{"compound": "ZrTiN2", "space_group": "R-3m", "system": "(11-20) surface, 6.3 Å film", "method": "PBE", "N(E) within ~0.2 eV of EF [states/eV per atom]": 0.506}